formula & case & theory & remark & result \\
\hline
Y at the Σ19 (116) symmetric tilt grain boundary about [1$\bar{1}$0] in bcc Mo & solute coverage of one atom per 0.61 nm² & RPBE & the same calculation in r2SCAN missed its lab check & segregation energy at the most stable site, relative to a substitutional site in bulk Mo (negative = favorable segregation) -2.60 eV \\
otherwise clean Si$_{0.5}$Ge$_{0.5}$(001)-(2×1) strained to the Si lattice constant (−2.0%) & reaction CH2* → CH* + H* (decomposition of an adsorbed fragment; the group's H moves to a surface Ge atom that is bonded to its site) bridging neighbouring atoms of two dimers in one row (Si and Si), 2.36 nm² surface cell & transition-state theory on r²SCAN+rVV10 & this method missed its lab check on barriers; a state with two lone dangling bonds may have a lower, spin-polarized form; one random arrangement of the alloy; other bonds change too; the path was followed in a higher electronic state & log k (base 10, s⁻¹), 400 °C -2.6; log k (base 10, s⁻¹), 600 °C 1.1; log k (base 10, s⁻¹), 800 °C 3.5; log k (base 10, s⁻¹), 1000 °C 5.1 \\